Simulation summary

- O9SnSr3Ti2 (P-3m1, trigonal): rigid-ion Morse (force field) (remark: without LO-TO splitting) highest Γ-point phonon frequency 835 cm^-1
- ordered V2In0.5Ga0.5 (C2/m, monoclinic): DFT (PBEsol) (remark: without LO-TO splitting) highest Γ-point phonon frequency 301 cm^-1
- PdTa (P4/nmm, tetragonal): EAM (force field) (remark: doubtful: it relaxed to a cell whose proportions differ from the given one's by over 8%; without LO-TO splitting) highest Γ-point phonon frequency 163 cm^-1
- BeMg3STe3 (R3m, rhombohedral): HSE06 hybrid DFT (remark: without LO-TO splitting) highest Γ-point phonon frequency 428 cm^-1